Simulation summary

a vacuum-separated HfO2 (101) slab containing 6 cation planes and constructed from the tetragonal structure (space group P42/nmc) (indexed to 3.6 Å × 3.6 Å × 5.2 Å, uncovered surfaces, 1 Al for Hf and 1 H_i per 45 Å² of cell area, dopants in the outermost cation layer) was studied in r2SCAN+rVV10 (remark: not checked against measurements; includes the doped film's leaving its phase), where its mean change on doping in the bond vectors of cation layer 1 (counted from the face near the dopants) equals 0.64 Å, its mean change on doping in the bond vectors of cation layer 2 (counted from the face near the dopants) equals 0.52 Å, its mean change on doping in the bond vectors of cation layer 3 (counted from the face near the dopants) equals 0.47 Å, its mean change on doping in the bond vectors of cation layer 4 (counted from the face near the dopants) equals 0.48 Å, its mean change on doping in the bond vectors of cation layer 5 (counted from the face near the dopants) equals 0.49 Å and its mean change on doping in the bond vectors of cation layer 6 (counted from the face near the dopants) equals 0.50 Å.
Within harmonic transition-state theory on optB88-vdW//rev-vdW-DF2, the splitting of surface-bound SiHCH2CHCH2 into surface-bound SiCH2CHCH2 and one hydrogen adatom on the nickel/silicon-terminated (010) face of NiSi (b the shortest axis, c the longest) (remark: the same calculation in rev-vdW-DF2 missed its lab check on barriers) is found to have a log10 of the forward rate constant in s⁻¹ (200 °C) of 6.9, a log10 of the forward rate constant in s⁻¹ (300 °C) of 8.0, a log10 of the forward rate constant in s⁻¹ (400 °C) of 8.8 and a log10 of the backward rate constant in s⁻¹ (300 °C, per site at unit coverages) of 8.3.
Within HSE06 on r2SCAN+rVV10 geometries, polar orthorhombic (Pca21) ZrO2 with Ce on 12.5% of the cation sites ((111) film at +2% biaxial strain, one quasi-random Zr28Ce4O64 cell, lowest unconstrained path found for polarization reversal in 32 formula units) (remark: not checked against measurements; its saddle is one of uniform reversal) is found to have a switching barrier of 10.6 meV per formula unit.
Within BEEF-vdW on rescaled rev-vdW-DF2 geometries, Ir in place of one Mo atom 2.4 Å below the Si-terminated hexagonal MoSi2(10-11) surface (remark: the same calculation in rev-vdW-DF2 missed its lab check on pure metals) is found to have a substitution energy (Ir taken from solid Ir, Mo returned to solid Mo) of -0.01 eV and a segregation energy (from the like site 4.6 Å deep, negative if this site is favored) of -0.64 eV.
an O vacancy with added S near the interface of SiO2 on Si0.75Ge0.25(001) strained to Si (0.3 Å from interface 1 on the Si0.75Ge0.25 side) was studied in r2SCAN (remark: one site in one model; shallow levels aren't counted), where its stable charge across the gap of Si0.75Ge0.25 equals 0.00 e.
Within BEEF-vdW on rev-vdW-DF2 geometries, an ordered monolayer of the thiol C6H6S (R-SH → RS* + H*, R = phenyl, H* on a surface anion) on hexagonal La2O3, clean (0001) surface (coverage 3.74 molecules nm⁻², 2 per surface cell) (remark: this kind of calculation missed its lab check; such changes were mostly too negative; includes a rearrangement of the surface) is found to have a change in work function on coating (the step in the vacuum level, with no band bending) of 0.26 eV.
Within optB88-vdW on rev-vdW-DF2 geometries, an ordered monolayer of the phosphonic acid C4H11O3P (R-PO(OH)2 → RPO3* + H2, R = butyl) on clean Au(111) single-crystal surface (coverage 3.43 molecules nm⁻², 1 per surface cell) (remark: this kind of calculation missed its lab check; such changes were mostly too negative; noisy by about 0.05 eV; without the herringbone reconstruction) is found to have a change in work function on coating of 0.32 eV.
An In atom (bonded to 5 O; 2.77 Å from the defect) at interstitial H (charge +1; as a hydroxyl; nearest metals In at 2.5 Å, In at 2.7 Å, In at 2.8 Å, Zn at 2.9 Å and Zn at 3.1 Å) in a-InGaZnO (In:Ga:Zn = 2:1:3) was studied in LAK on r2SCAN geometries (remark: such values missed their lab check, which had only other elements; a learned potential made the glass), where its quadrupole coupling C_Q of ¹¹⁵In equals 239 MHz.
Within LDA, a WS2 multilayer of 6 layers in the AbA BcB AbA CaC AbA BcB stacking order (stacking written from the bottom layer up, anion sites capitalized) (remark: not checked against measurements) is found to have a lattice constant (fixed at the lone layer's) of 3.131 Å, an electrostatic potential step (vacuum above minus below) of -81.6 mV and an out-of-plane 2D polarization (positive upward) of -0.723 pC/m.
the dissociation of adsorbed RuO4 into adsorbed RuO3 and O on CO-precovered Ru(0001) (5.9 CO per nm²) (lateral cell area: 1.02 nm²) was studied in harmonic transition-state theory on rev-vdW-DF2 (remark: this method missed its lab check on clean surfaces' barriers; may be too fast, as any rise to the separated fragments isn't counted), where its log10 of the reaction probability per collision from the gas (300 °C, if the layer doesn't block it) equals 0.0.
The V(Ge)-O(i) complex in diamond-cubic Ge in Fd-3m (net magnetization 0 μB (q = 0), 1 μB (q = -1)) was studied in HISS (remark: such barriers missed their lab check, and real ones can be far lower), where its classical capture barrier from the configuration-coordinate curves (electron capture at charge 0) equals 0.61 eV, its Marcus capture barrier (electron capture at charge 0) equals 0.51 eV and its Marcus capture barrier (hole capture at charge -1) equals 0.20 eV.
Li(In) in ordered In0.25Al0.75P in P-43m (ordered alloy) was studied in DD-RSH-CAM (remark: a further charge may be stable), where its highest stable charge equals 0.00 e and its lowest stable charge equals -2 e.
The Mg(In)-O(P) complex in zinc-blende InP in F-43m (charge 0, C3v symmetry, local vibrational mode: the highest of 4, shared by the defect's Mg and O) was studied in PBEsol at r2SCAN's lattice (remark: may lie within the host's longitudinal optical band), where its harmonic wavenumber (64-site cell, one k-point) equals 355 cm-1.
gaseous W(CO)5(PMe3) (name: pentacarbonyl(trimethylphosphine)tungsten) was studied in binary-encounter-Bethe (BEB) theory on G0W0 levels//ωB97X-D3(BJ) (remark: not checked against measurements), where its total electron-impact ionization cross section at 50 eV equals 32.5 Å², its total electron-impact ionization cross section at 70 eV equals 34.8 Å², its total electron-impact ionization cross section at 100 eV equals 34.3 Å², its total electron-impact ionization cross section at 200 eV equals 27.8 Å², its total electron-impact ionization cross section at 500 eV equals 16.6 Å² and its total electron-impact ionization cross section at 1000 eV equals 10.2 Å².
Within TASK on r2SCAN geometries, cubic BN (F-43m) doped with O on 6.25% of the N sites (5.3×10²¹ cm⁻³) (periodic neutral impurities, r2SCAN lattice of the undoped host, spin-orbit coupling neglected) (remark: not checked against measurements; the mass is rough, as the band is strongly mixed) is found to have a band velocity relative to the undoped band's (corrected for the array's band folding, at the Fermi surface) of 1.01.
An O atom (in CO; bonded to C) of the adsorbed product of the step CoCp(CO)2 → Co(C5H5)(CO)* + CO* on uncovered (100) face of copper (adsorbate coverage of 0.99 per nm²) was studied in r2SCAN+rVV10 (remark: the product may have lower forms), where its bond length O-C equals 1.18 Å and its height above the adsorbate-free surface's top heavy atom equals 2.5 Å.
Within rev-vdW-DF2 with spin-orbit coupling, a bilayer of GaSe-type In2SSe (S-In-In-Se from the bottom) in AbbA BaaB stacking (stacking written from the bottom layer up, anion sites capitalized) (remark: not checked against measurements) is found to have a valence band maximum relative to the vacuum above (at 0.19 of the way from Γ to K) of -5.861 eV, a share of the valence band maximum on layer 1 from the bottom of 60 %, a share of the valence band maximum on layer 2 from the bottom of 40 %, a conduction band minimum relative to the vacuum above (at Γ) of -4.782 eV, a share of the conduction band minimum on layer 1 from the bottom of 37 % and a share of the conduction band minimum on layer 2 from the bottom of 63 %.
Within PBEsol ΔSCF on r2SCAN+rVV10 geometries, an F atom (in F4W; bonded to W) of the adsorbed product of the step WF5* → WF4* + F* (earlier: WF6 dissociates at its bond to F) on uncovered (111) face of aluminum (adsorbate coverage of 0.91 per nm²) (remark: its lab check passed, but had no case like this; not fully relaxed in its magnetic state; may be in another magnetic state; the product may have lower forms) is found to have a core-level F 1s binding energy (from the Fermi level, calibrated to one measured line) of 684.54 eV.
Within r2SCAN+rVV10, HF/fluorinated Y2O3(111) (bixbyite, 4.1 HF per nm² adsorbed on a surface with 3.1 bridging F per nm²) (A = 1.94 nm² per surface cell) (remark: a rebuilt layer, which a real surface needn't reach) is found to have a highest occupied level of the slab's upper half (relative to vacuum) of -5.53 eV and a lowest unoccupied level of the slab's upper half (relative to vacuum) of -1.16 eV.
The band of the bend of OH bonded to Si (mixed with the Si-O stretch of OH bonded to Si; motion of the slab's own bonds; one mode per cell) at the reacting site after the step Hf-O-H* + SiMe3(NMe2) → Hf-O-SiMe3* + HNMe2 (earlier: HfCl4 binds at O-H and loses Cl as HCl, then H2O replaces the grafted group's Cl with OH, releasing HCl (three times)) on α-cristobalite SiO2(101) surface with 4.9 single silanol groups per nm² (A_cell = 1.6 nm²) was studied in rev-vdW-DF2 (remark: not checked against measurements; another conformer than in r2SCAN+rVV10; the product may have lower forms), where its infrared intensity (per cell, field normal to the surface) equals 110 km/mol.
Cl migration by the interstitial mechanism in MoN in Pnma (at rest Cl takes a site of N and pushes that atom out, in the fastest direction, along [010], under 1 bar of Cl2, as if the solution stayed dilute and no compound formed) was studied in PBEsol + harmonic transition-state theory on rescaled r2SCAN geometries and vibrations (remark: not checked against measurements; the defect's cell may have distorted, which slightly raises its energy; the small cell strains the interstitial, raising its energy; the small cell strains the saddle, raising its energy; an unconverged hop may be higher; a lower path may have been missed), where its log10 of the permeability in atoms/(m s) (100 °C) equals -132.5, its log10 of the permeability in atoms/(m s) (400 °C) equals -65.8 and its log10 of the permeability in atoms/(m s) (800 °C) equals -34.8.
Rh(CH2CHCHCH2)(ads) → Rh(CH2CHCHCH)(ads) + H(ads) on the Rh(100) surface was studied in rev-vdW-DF2 (remark: this method puts whole depositions too far uphill), where its reaction energy (each species adsorbed separately) equals -0.05 eV.
Within r2SCAN+rVV10, the etch step *In + *OH + HCl(g) + H2O(g) → *In-Cl + H2O(g) + H2O(g) (HCl turning OH into H2O, with H2O as the proton's relay) on hydroxylated bixbyite-type In2O3(111), 3.4 bridging OH/nm² (1.78 nm² slab model) (remark: not checked against measurements) is found to have a co-adsorption energy of both molecules before reaction (negative if bound) of -1.18 eV, a reaction energy (from the separated reactants to the separated products) of -1.03 eV and a reaction energy (from the separated reactants to the adsorbed products, before desorption) of -2.64 eV.
The reaction Ga-O + H2S → Ga-SH + H-O of one molecule with one Ga-O bond in amorphous Ga2O3 (at one 1.85 Å bond picked as typical, with the attacked Ga bonded to 5 O, and the leaving O to 2 Ga at an angle of 126° to the bond, at the transition state) was studied in r2SCAN+rVV10 (remark: a learned potential made the glass; other bonds change too; the attacked bond doesn't fully break), where its Bader charge of the attacked Ga equals 1.98 e, its Bader charge of the leaving O equals -1.25 e, its Bader charge of the molecule's S equals -0.20 e and its Bader charge of the transferred H equals 0.23 e.
Within r2SCAN-D4/SMD//B3LYP-D4, the oxidation of the Al–As bond in the AlAs cluster model AlCl2(H2O)-AsH2 by Br2 in aqueous solution (stepwise oxidation mechanism, 3 additional explicit waters, etchant concentration 1 mol/L) (remark: this method missed its lab check; the change with temperature is unreliable; rough, as its top isn't a saddle; the metal has fewer neighbors than in many solids, so may react far more easily than its film; the metal may hold too few waters; ωB97M-V's barriers on metals are below measured ones) is found to have a log10 of the Eyring rate per bond in s⁻¹ (80 °C, 1 mol/L of etchant) of 12.5.
Within ωB97M-V/SMD//B3LYP-D4, Ga-P bond breaking by H3PO4(aq) in GaP modeled as a Ga(OH)2(H2O)-PH2 cluster (no extra explicit H2O, [etchant] = 1 M, pathway where the new group coordinates to the metal first) (remark: this method missed its lab check; the change with temperature is unreliable; the metal has fewer neighbors than in many solids, so may react far more easily than its film; the metal may hold too few waters; ωB97M-V's barriers on metals are below measured ones) is found to have a Gibbs energy barrier at 80 °C (largest rise from the reactants or any minimum reached first) of 64.4 kJ/mol, a log10 of the Eyring rate per bond in s⁻¹ (80 °C, 1 mol/L of etchant) of 3.3, a Gibbs energy barrier at 160 °C (largest rise from the reactants or any minimum reached first) of 64.9 kJ/mol and a log10 of the Eyring rate per bond in s⁻¹ (160 °C, 1 mol/L of etchant) of 5.1.
Within PBEsol ΔSCF on r2SCAN+rVV10 geometries, a C atom (bonded to H and 2 C; one of 2 alike) of intact adsorbed MgCp2 on GaAs(110) (clean surface) (adsorbate coverage of 0.74 per nm²) (remark: not checked against measurements; partly dissociated, with a bond stretched by over 18%) is found to have a core-level C 1s binding-energy shift (relative to C bonded to H, 2 C and Mg in gaseous MgCp2) of -1.25 eV.
Within r2SCAN, a Ga atom (bonded to 4 O; 3.42 Å from the defect) at an O vacancy holding two H (charge +2; as one H on metal and a hydroxyl; the missing O was bonded to 2 In and 2 Ga; nearest metals Ga at 1.8 Å, In at 2.4 Å, Ga at 2.4 Å, In at 2.4 Å and Ga at 3.4 Å) in non-crystalline In-Ga oxide of metal composition In:Ga = 3:1 (remark: not checked against measurements; a learned potential made the glass; without the cell's charged background, about 0.2 eV higher per unit of positive charge; with the core hole its sign may differ) is found to have an initial-state Ga 1s binding-energy shift (relative to its element's mean in the defect-free film) of 0.22 eV and an initial-state Ga 1s binding-energy shift (relative to the same atom without the defect) of -0.05 eV.
A surface Al atom (bonded to F and 3 N; 1.7 Å below the adsorbate-free surface's top heavy atom; one of 2 alike) beside intact adsorbed WF6 on AlN(0001), with three F for every four top Al atoms (coverage 1.00 per nm²) was studied in r2SCAN ΔSCF on r2SCAN+rVV10 geometries (remark: its lab check passed, but had no case like this; the slab has an unscreened polarization field; a bond of the surface opens), where its final-state (screening) part of the Al 2p3/2 shift (relative to the substrate's own line) equals 0.43 eV.
VSi2 in P6222 (C40 structure, in tension along [10-10], other stresses relaxed) was studied in r2SCAN, where its volume change (at 15% tensile strain) equals 10.3 %, its volume change (at 17.5% tensile strain) equals 11.9 % and its volume change (at 20% tensile strain) equals 13.4 %.
a bilayer of GaSe-type GaInS2 (S-In-Ga-S from the bottom) on GaSe sliding from AbbA BaaB to AbbA CbbC stacking (registry given bottom first, anions in caps, strained to a shared lattice constant a) was studied in rev-vdW-DF2 (remark: not checked against measurements; sensitive to the choice of valence shells), where its interlayer binding energy (in AbbA CbbC stacking) equals 15.88 meV/Å², its sliding barrier (out of AbbA CbbC stacking) equals 14.82 meV per unit cell, its sliding barrier per area (out of AbbA CbbC stacking) equals 1.212 meV/Å², its sliding barrier (out of AbbA BaaB stacking) equals 13.76 meV per unit cell and its peak interlayer shear stress (out of AbbA CbbC stacking) equals 289 MPa.
the reactant complex of the gas-phase protolysis Al(CH3CH(CH3)O)(CH3)2 + HBr → Al(CH3)2Br + CH3CH(CH3)OH (S = 0) was studied in ωB97M-V//ωB97X-D3(BJ) (remark: not checked against measurements), where its enthalpy at 298 K relative to the separated reactants equals -29.5 kJ/mol.